Calculated properties

InGaZnO4 in the amorphous phase, Zn atom (bonded to 4 O; 2.81 Å from the defect) at an O vacancy holding one H (charge +1; as H on metal; the missing O was bonded to 1 In, 1 Ga and 1 Zn; nearest metals Ga at 1.7 Å, Zn at 2.1 Å, In at 2.3 Å, Zn at 2.8 Å and Zn at 3.0 Å)
functional: LAK on r2SCAN geometries
remark: such values missed their lab check; a learned potential made the glass
quadrupole coupling C_Q of ⁶⁷Zn: -17.3 MHz